Computed values

Compound; Space group; System; Method; Smallest direct quasiparticle gap from G0W0 on top of r2SCAN [eV]; Direct QP gap minus fundamental QP gap (G_0W_0 from r2SCAN) [eV]; observed
alpha-Zn3P2; P42/nmc, #137; start: r²SCAN; G0W0@r2SCAN; 1.20; 0.00; band gap = 1.5 eV